First-principles data

Crystal	Case	Functional	Remark	Result
S at the Cu(111)/TaN(0001) coincidence interface with Ta-terminated WC-type TaN	most stable site, one solute atom per 0.66 nm², matched at 4:3 surface cells, rotated by 30°, TaN strained by -0.6% and -0.6%	r2SCAN meta-GGA	an idealized interface, with no sites tried inside the TaN	nearest Cu neighbor distance of the S solute 2.16 angstrom; nearest Ta neighbor distance of the S solute 2.35 angstrom; q$_{Bader}$ of the S solute -1.03 e; V$_{Vor}$(S solute) 13.4 Å³
S at the Σ3 (111)[1-10] symmetric tilt grain boundary in fcc Cu	most stable site, one solute atom per 0.66 nm²	r2SCAN meta-GGA	-	nearest Cu neighbor distance of the S solute 2.53 angstrom; q$_{Bader}$ of the S solute -0.75 e; V$_{Vor}$(S solute) 11.9 Å³
S substituting for Cu at the metastable form of the coincidence interface of Al-terminated θ-CuAl2(001) with Ta-terminated WC-type TaN(0001)	most stable site, one solute atom per 1.08 nm², matched at 3:15 surface cells, rotated by 15°, TaN strained by 0.1% and -3.7%	r2SCAN meta-GGA	an idealized interface, with no sites tried inside the TaN; the clean interface may be only metastable	nearest Cu neighbor distance of the S solute 2.36 angstrom; nearest Ta neighbor distance of the S solute 2.47 angstrom; nearest Al neighbor distance of the S solute 2.79 angstrom; V$_{Vor}$(S solute) 15.8 Å³